First-principles data

formula	space group	case	functional	remark	result
NiAl2O4 (nickel aluminate)	I41/amd	iron substitutional on aluminum, 1 in 8	DFT-PBEsol	-	energy of substitution 4.22 eV
Sr2Ag3GaAl4	P-4m2	zirconium substitutional on strontium, 12.5% Zr	DFT-HSE06	-	DOS within ~0.4 eV of E_F 0.358 states/eV per atom
Cu3AgCd2Ge2Te8	C2	-	PET-MAD-S 1.6+D3(BJ) (machine-learned potential)	-	polycrystalline transverse sound velocity 1.722 km s⁻¹; Θ_D (elastic) 187.4 K
Mg2SiO4	Fddd	(010) surface, 4.7 Å film	DFT-PBEsol	-	surface energy 0.72 J/m^2
V2NbMoTe8	Pmm2	neutral native vanadium interstitial, 24-atom cell	DFT-r2SCAN	doubtful	DOS within ~0.4 eV of E_F 0.435 states/eV per atom; spin polarization near the Fermi level -32.32 %; net magnetic moment of the simulation cell (spin only) 4.21 Bohr magnetons; maximum local spin moment 1.692 Bohr magnetons
Cs2Pd2CoS4	Fmmm	neutral vacancy on the cobalt sublattice, 36-atom cell, from the pure elements	DFT-HSE06	doubtful: it includes the strain energy of another functional's geometry	E_f 2.64 eV
Rb2CaNiF6	Fm-3m	copper substitutional on nickel, 1 in 4	AK13	-	net magnetic moment of the simulation cell (spin only) 6.997 Bohr magnetons; maximum local spin moment 1.771 Bohr magnetons
La2Co5B4	Fmmm	zinc substitutional on cobalt (site 2 of 3), 1 in 15	r²SCAN+rVV10	-	DOS within ~0.4 eV of E_F 0.451 states/eV per atom
Zr3IrN	Cmcm	Sn substituting for Zr (15-fold site), 1 in 18	r²SCAN+SOC	-	DOS within ~0.4 eV of E_F 0.547 states/eV per atom
(100) Ba2As surface	I4/mmm	7.4 Å film	DFT-HSE06	doubtful: it includes the strain energy of another functional's geometry	surface energy 0.37 J/m^2
SrNiGeN	P4/nmm	-	DFT-HSE06	doubtful: it includes the strain energy of another functional's geometry	formation enthalpy -0.57 eV atom⁻¹
LiCu3TiTe4	P-43m	-	DFT-PBEsol	-	median photon energy of the optical transitions 3.257 eV
(010) Cs2Li3Br5 surface	C2/m	4.3 Å film	SOGGA	-	calculated minimum direct band gap 4.608 eV
FeCo2Pt	-	thin film exposing the (100) face, about 7 Å thick, with Cu for the outermost Fe	DFT-HSE06	-	DOS within ~0.2 eV of E_F 0.232 states/eV per atom; spin polarization near the Fermi level -16.48 %; maximum local spin moment 3.394 Bohr magnetons
KBO2 (potassium metaborate)	R-3c	tin substitutional on boron, 1 in 12	TASK	-	net magnetic moment of the simulation cell (spin only) 1 Bohr magnetons; maximum local spin moment 0.316 Bohr magnetons
HfAsP	P4/nmm	scandium substitutional on hafnium, 1 in 8	DFT-r2SCAN	doubtful	energy of substitution -0.10 eV
InGa6P7	R3	-	MACE-MPA-0 (machine-learned potential)	-	c44 37.14 GPa; ν_VRH 0.279; H_V (empirical estimate) 6.166 GPa
chalcopyrite zinc tin arsenide	I-42d	gold substitutional on tin, 10% Au	r²SCAN+D3(BJ)	doubtful: the moment doesn't fit the electron count, so bands are partly filled on this k-mesh	net magnetic moment of the simulation cell (spin only) 0.750 Bohr magnetons; maximum local spin moment 0.098 Bohr magnetons
TlMnCl3 (thallium manganese chloride)	Pnma	(010) surface, 3.8 Å film	DFT-r2SCAN	-	conduction band minimum below the vacuum level 3.13 eV
(10-10) La3RuIn surface	P63/mmc	6.5 Å film	BLYP	doubtful: it includes the strain energy of another functional's geometry	surface energy 0.51 J/m^2
FeCoPd2Mn2Ni2	P2/m	-	DFT-r2SCAN	-	DOS within ~0.4 eV of E_F 0.748 states/eV per atom; spin polarization near the Fermi level -39.65 %; maximum local spin moment 3.500 Bohr magnetons
RbKAuAs	Ama2	-	vdW-DF3-opt1	doubtful	hole effective mass (harmonic mean over directions) 1.621 m_0
(0001) Au2Ga2Sn surface	P63/mmc	19.1 Å film	r²SCAN+SOC	-	surface energy 0.83 J/m^2
TaMo3W4B4	Amm2	-	DFT-PBEsol	-	formation enthalpy -0.38 eV atom⁻¹
Cu2In2TeSeS2	P1	-	DFT-HSE06	-	formation enthalpy -0.52 eV atom⁻¹
HfZr3Ni6	Cm	-	DFT-PBEsol	-	formation enthalpy -0.42 eV atom⁻¹
SnGe5SeTe5	Pm	copper substitutional on tin, 1 in 4	DFT-r2SCAN	-	energy of substitution 0.45 eV
(110) Ag2GeTe3 surface	Cmc21	19.8 Å film	DFT-r2SCAN	-	conduction band minimum below the vacuum level 4.60 eV
(10-10) WNi2 surface	P6/mmm	7.0 Å film	DFT-PBEsol	-	work function 5.01 eV
Au7Ag6	R-3m	lead substitutional on silver (16-fold site), 1 in 24	DFT-r2SCAN	-	DOS within ~0.4 eV of E_F 0.260 states/eV per atom
AuSb	R-3m	-	GAM	-	DOS within ~0.4 eV of E_F 0.470 states/eV per atom
HfV3Ga2N2	P3m1	neutral vacancy on the gallium sublattice (next to 6 Ga, 3 Hf and 3 V), 32-atom cell	DFT-HSE06	-	DOS within ~0.4 eV of E_F 0.479 states/eV per atom